{"compound": "S-decorated O vacancy near the interface of amorphous HfO2 on amorphous In2O3", "system": "a-HfO2 side of interface 1, d = 2.0 Å", "method": "HISS", "remark": "one site in one model; shallow levels aren't counted; includes a wider rearrangement of the stack; a more oxidized form may be more stable", "preferred charge state for a Fermi level at the valence band top of amorphous In2O3 [e]": 6}